PBEsol run on BeSnP2 [I-42d], (110) surface, 9.5 Å film finished: conduction band minimum below the vacuum level = 4.9 eV
LDA run on Pt4S3Se4Te [Pm], freestanding sheet, 1 monolayer (remark: doubtful) finished: conduction band minimum below the vacuum level = 4.8 eV
r2SCAN run on GeSi3C3Sn [R3m], (11-20) surface, 8.4 Å film finished: conduction band minimum below the vacuum level = 4.5 eV
PBE+D3(BJ) run on zinc-blende AlAs [F-43m], (110) surface, 8.1 Å film finished: conduction band minimum below the vacuum level = 4.2 eV; vs lab value: AlAs (zincblende, F-43m): electron affinity 3.5 eV (298 K)
PBE0@PBE run on ZnCdTe2 [R3m], (11-20) face, 9.0-Å-thick slab finished: conduction band minimum below the vacuum level = 3.2 eV
RPBE run on HfSSe [P3m1], freestanding sheet, 1 monolayer finished: conduction band minimum below the vacuum level = 4.9 eV
PBE run on tetragonal BaO2, (001) face, 3.4-Å-thick slab finished: conduction band minimum below the vacuum level = 1.7 eV
PBE run on NbTaO5 [Pmn2_1], (100) face, 7.7-Å-thick slab finished: conduction band minimum below the vacuum level = 4.0 eV
rev-vdW-DF2 run on WS3 [P4/ncc], freestanding sheet, 1 monolayer finished: conduction band minimum below the vacuum level = 4.9 eV
PBEsol run on diamond cubic Si [Fd-3m], (111) surface, 9.5 Å film, hydrogen-capped finished: conduction band minimum below the vacuum level = 3.8 eV
PBE run on BiSnSbTe4, freestanding sheet finished: conduction band minimum below the vacuum level = 4.4 eV
PBE+D3(BJ) run on SnHfS4 [C2/m], freestanding sheet, 1 monolayer finished: conduction band minimum below the vacuum level = 6.2 eV